Computed values

Calculations on SrB6 [Pm-3m] with r2SCAN yield a cell volume per atom of 10.5 Å³/atom. With HSE06, we obtain for a freestanding sheet of MnNiCl4 an ionization potential (IP) of 7.48 eV.